First-principles data

At the r2SCAN level, interstitial C at the asymmetric 52.2° grain boundary (3 -4 0)/(2 -11 10) (Σ75) in CsCl-type NiAl (site ranked 1 of 108 from the most stable by a learned potential, 0.81 solute atoms per nm²) (remark: not checked against measurements; may depend on the cell's size) shows a segregation energy relative to the most stable site in bulk NiAl (negative if bound) of -2.02 eV.